{"formula": "Bi-V", "xc": "PBE", "density of states within about 0.2 eV of the Fermi level [states/eV per atom]": 0.643, "mean Fermi velocity [10⁵ m/s]": 13.71}
{"formula": "FeSn2", "sg": "P4/mmm", "xc": "RPBE", "density of states within about 0.2 eV of the Fermi level [states/eV per atom]": 0.566, "mean Fermi velocity [10⁵ m/s]": 3.429, "spin polarisation near the Fermi level [%]": -37.93, "largest spin moment on one atom [μB]": 1.901, "experiment": "FeSn2 (C16 (CuAl2 type), I4/mcm): ordered moment 1.64 μB (for Fe, 5 K)"}
{"formula": "In2O", "sg": "Pn-3m", "xc": "PBEsol", "volume [Å³/atom]": 21}
{"formula": "MgCd2ZnTe4", "sg": "Cm", "case": "+1.5% shear, axes [100] and [010]", "xc": "GLLB-SC", "hole mass (harmonic mean over directions) [m_e]": 0.287}
{"formula": "InAlSe3", "sg": "R-3", "xc": "PBEsol", "elastic constant C44 [GPa]": 18.44, "Poisson's ratio (Hill average)": 0.342, "longitudinal speed of sound in a polycrystal [km/s]": 4.359, "transverse speed of sound in a polycrystal [km/s]": 2.137, "elastic Debye temperature [K]": 252.0}
{"formula": "WN", "sg": "P63mc", "xc": "PBE", "density of states within about 0.2 eV of the Fermi level [states/eV per atom]": 0.700, "mean Fermi velocity [10⁵ m/s]": 3.854}
{"formula": "Mg2AuAg", "sg": "Fm-3m", "xc": "r2SCAN", "density of states within about 0.2 eV of the Fermi level [states/eV per atom]": 0.255, "mean Fermi velocity [10⁵ m/s]": 13.31}
{"formula": "LuYSc2O6", "sg": "Imm2", "xc": "r2SCAN", "density [g/cm³]": 6.029, "mean distance to the nearest neighbour [Å]": 2.100, "lattice constant a [Å]": 5.598, "lattice constant b [Å]": 8.103, "lattice constant c [Å]": 5.461, "mean distance from the Sc site to its 6 nearest neighbours [Å]": 2.096}
{"formula": "FeCuPdNi", "sg": "Pmm2", "xc": "MACE-MPA-0 (machine-learned potential)", "energy of formation [eV/atom]": 0.0}
{"formula": "KScCo2O6", "sg": "P4/mmm", "xc": "AM05", "theoretical band gap [eV]": 0.0}
{"formula": "In2GaPSb2", "sg": "I-4m2", "xc": "PET-OMAD-S (machine-learned potential)", "shear modulus (Hill average) [GPa]": 25.02, "Young's modulus (Hill average) [GPa]": 64.37, "elastic constant C11 [GPa]": 90.30, "elastic constant C12 [GPa]": 21.30, "elastic constant C13 [GPa]": 39.06, "elastic constant C33 [GPa]": 72.31}
{"formula": "Bi2Se3", "case": "two-dimensional structure", "xc": "HSE06@PBE", "electron affinity [eV]": 4.3}